MnCoAl2 (P4/mmm), (103) surface by DFT (r2SCAN) -> surface energy 2.0 J/m2
PdSi₁₅C₁₆ (Cm), (010)-oriented surface by DFT (r2SCAN) -> surface energy 2.5 J/m2
Y₈C₃O₂ (C2/m), (100)-oriented surface by DFT (r2SCAN) -> surface energy 1.1 J/m2
Ruddlesden-Popper Sr2ZrO4 (I4/mmm), (001) surface by r²SCAN+rVV10 -> surface energy 1.1 J/m2
yttrium gallium oxide (YGa₃₁O₄₈) (P1), (11̄1)-oriented surface by DFT (r2SCAN) -> surface energy 1.4 J/m2
V₃SiC (Cmcm), (131)-oriented surface by r²SCAN+rVV10 -> surface energy 2.8 J/m2
uranium cobalt silicide (UCo₂Si₂) (I4/mmm), (105)-oriented surface by DFT (r2SCAN) -> surface energy 2.0 J/m2
GdFeNi4 (Cmmm), (110) surface by DFT (r2SCAN) -> surface energy 2.0 J/m2
copper iron tin sulfide (Cu₂FeSn₃S₈) (R3̄m), (022̄1)-oriented surface, without spin polarization by r²SCAN+rVV10 (remark: may be polar) -> surface energy 0.7 J/m2
potassium gold telluride (KAuTe) (P6₃/mmc), (112̄0)-oriented surface by DFT (r2SCAN) -> surface energy 0.3 J/m2
cesium rubidium yttrium chloride (Cs₂RbYCl₆) (Fm3̄m), (100)-oriented surface by DFT (r2SCAN) (remark: perhaps lowered by a distortion) -> surface energy 0.2 J/m2
potassium neodymium niobium oxide (KNd₂NbO₆) (P2₁/c), (112̄)-oriented surface by DFT (r2SCAN) -> surface energy 0.9 J/m2
Tl2MgSnS4 (I-42m), (100) surface by DFT (r2SCAN) -> surface energy 0.2 J/m2
Ba₂Fe₂OS₂F₂ (I4/mmm), (103)-oriented surface by DFT (r2SCAN) -> surface energy 0.6 J/m2
erlichmanite (OsS₂), (100)-oriented surface by r²SCAN+rVV10 -> surface energy 1.8 J/m2
titanium vanadium silicide (Ti₄VSi₃) (I4/mcm), (310)-oriented surface by DFT (r2SCAN) -> surface energy 2.5 J/m2